At the r²SCAN+rVV10 level, the band of the symmetric C-H stretch of CH3 bonded to C (2 modes per cell) at the reacting site after the step O-H* + Hf(MeCp)2Me(OMe) → O-Hf(MeCp)2(OMe)* + CH4 on (101)-oriented alpha-cristobalite SiO2 with 4.9 Q3 Si-OH surface sites per nm² (1.6 nm² cell) (remark: not checked against measurements; the product may have lower forms) shows an infrared intensity I_⊥ (per cell, field perpendicular to the surface plane) of 2.9 km/mol. According to rev-vdW-DF2, the band of the Si-H stretch of SiH bonded to three Si (2 modes per cell) at the reacting site after the step SiH2Cl2(g) → SiH2Cl* + Cl* (at two bonded surface atoms (bare Si and bare Si)) on Si(110) slab with H atoms on the remaining surface sites (1.3 nm² cell) (remark: not checked against measurements; the product may have lower forms) has an infrared intensity I_⊥ (per cell, field perpendicular to the surface plane) of 9.4 km/mol.